First-principles data

[WC] Pt3Zn3Ga2 (Pmm2): density of states within about 0.2 eV of the Fermi level = 0.426 states/eV per atom
[HSE06@PBE] Al2SeS, nanosheet, isotropic in-plane strain of +2% (remark: doubtful): ionization energy = 6.38 eV